First-principles data

Compound & Space group & Method & Result \\
\hline
Hg4SSeTe2 & P3m1 & HSE & formation energy -0.25 eV/atom \\
monoclinic AlNb2Mo2W & Cm & PET-MAD-S 1.6 (machine-learned potential) & transverse speed of sound in a polycrystal 2.573 km/s; elastic Debye temperature 339.1 K \\